r²SCAN+rVV10 gives KCu3As2 (C2/m, no. 12) a density of 5.89 g/cc, a signed distance to the hull of all other phases (positive above) of 27 meV atom⁻¹, a cohesive energy of 3.46 eV per atom and an electronic density of states at the Fermi level N(E_F) of 0.31 per eV per atom.
r²SCAN+U gives ZrTiF6 (Fm-3m, no. 225) a density of 2.98 g/cc and a signed distance to the hull of all other phases (positive above) of 34 meV atom⁻¹.
r2SCAN gives AlTi2O5 (Cmcm, no. 63) (spin polarization neglected) a density of 3.91 g/cc, a cohesive energy of 6.64 eV per atom and an electronic density of states at the Fermi level N(E_F) of 0.342 per eV per atom.
r2SCAN predicts that scheelite-type BaMoO4 (I41/a, no. 88) has a density of 4.90 g/cc, a signed distance to the hull of all other phases (positive above) of -114 meV atom⁻¹ and a cohesive energy of 5.91 eV per atom. As measured, it has a density of 5.01 g/cm³ (tetragonal, 298 K).
r2SCAN predicts that GeSi7 (R-3m, no. 166) has a density of 2.73 g/cc and a signed distance to the hull of all other phases (positive above) of 4 meV atom⁻¹.
r²SCAN+rVV10 predicts that CaC2O2N2 (R3c, no. 161) has a density of 2.73 g/cc, a signed distance to the hull of all other phases (positive above) of -5 meV atom⁻¹ and a cohesive energy of 6.10 eV per atom.
rev-vdW-DF2 gives 1T-ZrSe2 (P-3m1, no. 164) a density of 5.48 g/cc and a signed distance to the hull of all other phases (positive above) of -90 meV atom⁻¹. Experiment gives ZrSe2 (P-3m1) a density of 5.47 g/cm³.
r²SCAN+U+rVV10 predicts that Na3Mn2Cl8 (C2/m) has a density of 2.56 g/cc, a signed distance to the hull of all other phases (positive above) of 56 meV atom⁻¹ and an electronic density of states at the Fermi level N(E_F) of 0.53 per eV per atom.
r2SCAN gives LiIn3P2S2 (P-4m2) a density of 4.08 g/cc and a cohesive energy of 3.43 eV per atom.
r2SCAN predicts that Gd2In5 (Cmmm, no. 65) has a density of 8.37 g/cc, a signed distance to the hull of all other phases (positive above) of 10 meV atom⁻¹, a cohesive energy of 3.40 eV per atom and an electronic density of states at the Fermi level N(E_F) of 0.40 per eV per atom.
r²SCAN+U gives Sc3MoO6 (R-3, no. 148) a density of 4.50 g/cc and a signed distance to the hull of all other phases (positive above) of 18 meV atom⁻¹.
r2SCAN predicts that AgHg2InTe4 (I-42m, no. 121) has a density of 6.77 g/cc, a signed distance to the hull of all other phases (positive above) of 0 meV atom⁻¹ and a cohesive energy of 2.20 eV per atom.
r2SCAN gives CdBeO2 (I-42d, no. 122) a density of 6.15 g/cc, a signed distance to the hull of all other phases (positive above) of 108 meV atom⁻¹ and a cohesive energy of 4.65 eV per atom.
r2SCAN predicts that Cr4GeSe8 (F-43m, no. 216) has a density of 5.25 g/cc, a signed distance to the hull of all other phases (positive above) of 14 meV atom⁻¹, a cohesive energy of 3.63 eV per atom and an electronic density of states at the Fermi level N(E_F) of 0.06 per eV per atom.
r2SCAN gives Ag2CdSiTe2Se2 (C2, no. 5) a density of 5.62 g/cc, a signed distance to the hull of all other phases (positive above) of 54 meV atom⁻¹ and a cohesive energy of 2.96 eV per atom.
optB86b-vdW gives 3R-CaSi2 (R-3m, no. 166) a density of 2.41 g/cc, a signed distance to the hull of all other phases (positive above) of -14 meV atom⁻¹ and an electronic density of states at the Fermi level N(E_F) of 0.24 per eV per atom. Experimentally, CaSi2 (C12, R-3m) has a density of 2.5 g/cm³.
r2SCAN gives CuBeGaSe3 (Cm, no. 8) a density of 5.20 g/cc, a signed distance to the hull of all other phases (positive above) of 27 meV atom⁻¹ and a cohesive energy of 3.69 eV per atom.
r²SCAN+rVV10 gives Pm6ZnSe4 (Cmcm, no. 63) a density of 6.94 g/cc, a signed distance to the hull of all other phases (positive above) of 37 meV atom⁻¹ and an electronic density of states at the Fermi level N(E_F) of 0.56 per eV per atom.
r²SCAN+U+rVV10 predicts that Cu2CdO4 (I41/a, no. 88) has a density of 6.84 g/cc and a signed distance to the hull of all other phases (positive above) of -6 meV atom⁻¹.
r2SCAN predicts that CaTi2SnO6 (Amm2, no. 38) has a density of 4.54 g/cc and a cohesive energy of 6.14 eV per atom.
r²SCAN+U gives SrMnO2Br (Cmcm) a density of 4.30 g/cc and a signed distance to the hull of all other phases (positive above) of -33 meV atom⁻¹.
r²SCAN+U gives Sr3ScCrO6 (R-3c, no. 167) a density of 5.11 g/cc and a signed distance to the hull of all other phases (positive above) of -51 meV atom⁻¹.
r2SCAN gives Cu2CdSiTe2S2 (C2, no. 5) a density of 5.25 g/cc, a signed distance to the hull of all other phases (positive above) of 58 meV atom⁻¹ and a cohesive energy of 3.40 eV per atom.
r2SCAN gives Y2ZrO5 (Pnma, no. 62) a density of 6.15 g/cc, a signed distance to the hull of all other phases (positive above) of 30 meV atom⁻¹ and a cohesive energy of 7.34 eV per atom.